crystal; symmetry; method; formation energy from the elements [eV/atom]
rhombohedral Hg2SeTe; No. 166; MACE-MPA-0 (machine-learned potential); 0.0